formula & symmetry & system & functional & remark & result \\
\hline
hexagonal Zr2NiP2 & P6_3/mmc, hexagonal & structure optimized with r2SCAN & DFT-PBEsol & - & ballistic conductance per area (across the (0001) plane) 0.165 ×10¹⁵ S/m²; ballistic conductance per area (across the (10-10) plane) 0.172 ×10¹⁵ S/m²; ballistic conductance per area (across the (11-20) plane) 0.170 ×10¹⁵ S/m²; ballistic conductance per area (across the (10-11) plane) 0.173 ×10¹⁵ S/m² \\
D022 TaPd3 & - & - & DFT-PBEsol & not checked against measurements & ballistic conductance per area (across the (001) plane) 0.461 ×10¹⁵ S/m²; ballistic conductance per area (across the (100) plane) 0.505 ×10¹⁵ S/m²; ballistic conductance per area (across the (110) plane) 0.544 ×10¹⁵ S/m²; ballistic conductance per area (across the (101) plane) 0.493 ×10¹⁵ S/m²; ballistic conductance per area (across the (111) plane) 0.533 ×10¹⁵ S/m²; ballistic conductance per area (mean over all planes) 0.504 ×10¹⁵ S/m² \\
L12 CuAu3 & - & structure optimized with r2SCAN & r2SCAN + SOC & - & ballistic conductance per area (across the (001) plane) 0.659 ×10¹⁵ S/m²; ballistic conductance per area (across the (110) plane) 0.694 ×10¹⁵ S/m²; ballistic conductance per area (across the (111) plane) 0.678 ×10¹⁵ S/m² \\
hexagonal Zr5Sn3S & P6_3/mcm, hexagonal & structure optimized with r2SCAN & DFT-r2SCAN & - & ballistic conductance per area (across the (0001) plane) 0.330 ×10¹⁵ S/m²; ballistic conductance per area (across the (10-10) plane) 0.187 ×10¹⁵ S/m²; ballistic conductance per area (across the (11-20) plane) 0.193 ×10¹⁵ S/m²; ballistic conductance per area (across the (10-11) plane) 0.293 ×10¹⁵ S/m² \\
orthorhombic CaPdAl & Pbcm, orthorhombic & r²SCAN geometry, c < a < b setting & r2SCAN + SOC & - & ballistic conductance per area (across the (001) plane) 0.360 ×10¹⁵ S/m²; ballistic conductance per area (across the (100) plane) 0.205 ×10¹⁵ S/m²; ballistic conductance per area (across the (010) plane) 0.457 ×10¹⁵ S/m²; ballistic conductance per area (across the (110) plane) 0.336 ×10¹⁵ S/m²; ballistic conductance per area (across the (101) plane) 0.296 ×10¹⁵ S/m²; ballistic conductance per area (across the (011) plane) 0.388 ×10¹⁵ S/m² \\
orthorhombic Lu5Au2Te2 & Cmce, orthorhombic & r²SCAN geometry, b < c < a setting & DFT-HSE06 & without dispersion, so weakly bound layers or chains may lie too far apart & ballistic conductance per area (across the (111) plane) 0.212 ×10¹⁵ S/m² \\
orthorhombic LaPtGa & Pnma, orthorhombic & r2SCAN-relaxed structure, b < a < c & r2SCAN + SOC & - & ballistic conductance per area (across the (111) plane) 0.305 ×10¹⁵ S/m² \\
tetragonal YCo2B2 & I4/mmm, tetragonal & - & DFT-PBEsol & not checked against measurements & ballistic conductance per area (across the (001) plane) 0.715 ×10¹⁵ S/m²; ballistic conductance per area (across the (100) plane) 0.438 ×10¹⁵ S/m²; ballistic conductance per area (across the (110) plane) 0.488 ×10¹⁵ S/m²; ballistic conductance per area (across the (101) plane) 0.499 ×10¹⁵ S/m²; ballistic conductance per area (across the (111) plane) 0.497 ×10¹⁵ S/m²; ballistic conductance per area (mean over all planes) 0.548 ×10¹⁵ S/m² \\
orthorhombic Ca3Ga5 & Cmcm, orthorhombic & structure optimized with r2SCAN, axes chosen so that c > b > a & DFT-PBEsol & - & ballistic conductance per area (across the (001) plane) 0.198 ×10¹⁵ S/m²; ballistic conductance per area (across the (100) plane) 0.338 ×10¹⁵ S/m²; ballistic conductance per area (across the (010) plane) 0.169 ×10¹⁵ S/m²; ballistic conductance per area (across the (110) plane) 0.319 ×10¹⁵ S/m²; ballistic conductance per area (across the (101) plane) 0.329 ×10¹⁵ S/m²; ballistic conductance per area (across the (011) plane) 0.181 ×10¹⁵ S/m² \\
orthorhombic BaRu3Sn6 & Cmcm, orthorhombic & r²SCAN geometry, c < a < b setting & r2SCAN + SOC & - & ballistic conductance per area (across the (111) plane) 0.279 ×10¹⁵ S/m² \\
hexagonal BaSn5 & P6/mmm, hexagonal & structure optimized with r2SCAN & DFT-PBEsol & - & ballistic conductance per area (across the (0001) plane) 0.288 ×10¹⁵ S/m²; ballistic conductance per area (across the (10-10) plane) 0.662 ×10¹⁵ S/m²; ballistic conductance per area (across the (11-20) plane) 0.675 ×10¹⁵ S/m²; ballistic conductance per area (across the (10-11) plane) 0.594 ×10¹⁵ S/m² \\
cubic LaOs4Sb12 & Im-3, cubic & structure optimized with r2SCAN & DFT-HSE06 & - & ballistic conductance per area (across the (001) plane) 0.194 ×10¹⁵ S/m²; ballistic conductance per area (across the (110) plane) 0.202 ×10¹⁵ S/m²; ballistic conductance per area (across the (111) plane) 0.209 ×10¹⁵ S/m² \\
nisbite (NiSb2) & - & r²SCAN geometry, c < a < b setting & LAK & - & ballistic conductance per area (across the (001) plane) 0.496 ×10¹⁵ S/m²; ballistic conductance per area (across the (100) plane) 0.449 ×10¹⁵ S/m²; ballistic conductance per area (across the (010) plane) 0.438 ×10¹⁵ S/m²; ballistic conductance per area (across the (110) plane) 0.459 ×10¹⁵ S/m²; ballistic conductance per area (across the (101) plane) 0.502 ×10¹⁵ S/m²; ballistic conductance per area (across the (011) plane) 0.483 ×10¹⁵ S/m² \\
cubic PdAl2 & Fm-3m, cubic & structure optimized with r2SCAN & DFT-HSE06 & - & ballistic conductance per area (across the (001) plane) 0.969 ×10¹⁵ S/m²; ballistic conductance per area (across the (110) plane) 0.930 ×10¹⁵ S/m²; ballistic conductance per area (across the (111) plane) 0.983 ×10¹⁵ S/m² \\
ZrIrSn & P-62c & r2SCAN structure & DFT-PBEsol & - & ballistic conductance per area (across the (0001) plane) 0.339 ×10¹⁵ S/m²; ballistic conductance per area (across the (10-10) plane) 0.124 ×10¹⁵ S/m²; ballistic conductance per area (across the (11-20) plane) 0.126 ×10¹⁵ S/m²; ballistic conductance per area (across the (10-11) plane) 0.232 ×10¹⁵ S/m² \\
trigonal Li13Sn5 & P-3m1, trigonal & structure optimized with r2SCAN & r2SCAN + SOC & - & ballistic conductance per area (across the (0001) plane) 0.207 ×10¹⁵ S/m²; ballistic conductance per area (across the (10-10) plane) 0.329 ×10¹⁵ S/m²; ballistic conductance per area (across the (11-20) plane) 0.326 ×10¹⁵ S/m²; ballistic conductance per area (across the (10-11) plane) 0.321 ×10¹⁵ S/m² \\
orthorhombic Pd3Be & Cmcm, orthorhombic & at the r2SCAN equilibrium geometry, lattice constants ordered a < c < b & r2SCAN + SOC & - & ballistic conductance per area (across the (001) plane) 0.530 ×10¹⁵ S/m²; ballistic conductance per area (across the (100) plane) 0.737 ×10¹⁵ S/m²; ballistic conductance per area (across the (010) plane) 0.562 ×10¹⁵ S/m²; ballistic conductance per area (across the (110) plane) 0.713 ×10¹⁵ S/m²; ballistic conductance per area (across the (101) plane) 0.701 ×10¹⁵ S/m²; ballistic conductance per area (across the (011) plane) 0.525 ×10¹⁵ S/m² \\
tetragonal ReGa3 & P4_2/mnm, tetragonal & structure optimized with r2SCAN & DFT-r2SCAN & - & ballistic conductance per area (across the (001) plane) 0.238 ×10¹⁵ S/m²; ballistic conductance per area (across the (100) plane) 0.240 ×10¹⁵ S/m²; ballistic conductance per area (across the (110) plane) 0.225 ×10¹⁵ S/m²; ballistic conductance per area (across the (101) plane) 0.240 ×10¹⁵ S/m²; ballistic conductance per area (across the (111) plane) 0.239 ×10¹⁵ S/m² \\
L10 PdCd & - & structure optimized with r2SCAN & DFT-r2SCAN & - & ballistic conductance per area (across the (001) plane) 0.814 ×10¹⁵ S/m²; ballistic conductance per area (across the (100) plane) 0.607 ×10¹⁵ S/m²; ballistic conductance per area (across the (110) plane) 0.518 ×10¹⁵ S/m²; ballistic conductance per area (across the (101) plane) 0.635 ×10¹⁵ S/m²; ballistic conductance per area (across the (111) plane) 0.613 ×10¹⁵ S/m² \\
hexagonal LuPtAs & P6_3/mmc, hexagonal & structure optimized with r2SCAN & DFT-PBEsol & - & ballistic conductance per area (across the (0001) plane) 0.374 ×10¹⁵ S/m²; ballistic conductance per area (across the (10-10) plane) 0.185 ×10¹⁵ S/m²; ballistic conductance per area (across the (11-20) plane) 0.179 ×10¹⁵ S/m²; ballistic conductance per area (across the (10-11) plane) 0.217 ×10¹⁵ S/m² \\
hexagonal ZrBeSi & P6_3/mmc, hexagonal & structure optimized with r2SCAN & DFT-r2SCAN & - & ballistic conductance per area (across the (0001) plane) 0.185 ×10¹⁵ S/m²; ballistic conductance per area (across the (10-10) plane) 0.176 ×10¹⁵ S/m²; ballistic conductance per area (across the (11-20) plane) 0.173 ×10¹⁵ S/m²; ballistic conductance per area (across the (10-11) plane) 0.178 ×10¹⁵ S/m² \\
ScCu2Si2 & I4/mmm & - & TASK & not checked against measurements & ballistic conductance per area (across the (001) plane) 0.391 ×10¹⁵ S/m²; ballistic conductance per area (across the (100) plane) 0.413 ×10¹⁵ S/m²; ballistic conductance per area (across the (110) plane) 0.398 ×10¹⁵ S/m²; ballistic conductance per area (across the (101) plane) 0.415 ×10¹⁵ S/m²; ballistic conductance per area (across the (111) plane) 0.397 ×10¹⁵ S/m²; ballistic conductance per area (mean over all planes) 0.408 ×10¹⁵ S/m² \\
B19 AuCd & Pmma & - & DFT-HSE06 & not checked against measurements & ballistic conductance per area (across the (001) plane) 0.761 ×10¹⁵ S/m²; ballistic conductance per area (across the (100) plane) 0.799 ×10¹⁵ S/m²; ballistic conductance per area (across the (010) plane) 0.807 ×10¹⁵ S/m²; ballistic conductance per area (across the (110) plane) 0.805 ×10¹⁵ S/m²; ballistic conductance per area (across the (101) plane) 0.797 ×10¹⁵ S/m²; ballistic conductance per area (across the (011) plane) 0.782 ×10¹⁵ S/m² \\
rhombohedral CaIr3Si7 & R-3c, rhombohedral & structure optimized with r2SCAN & DFT-HSE06 & - & ballistic conductance per area (across the (0001) plane) 0.183 ×10¹⁵ S/m²; ballistic conductance per area (across the (10-10) plane) 0.260 ×10¹⁵ S/m²; ballistic conductance per area (across the (11-20) plane) 0.265 ×10¹⁵ S/m²; ballistic conductance per area (across the (10-11) plane) 0.252 ×10¹⁵ S/m² \\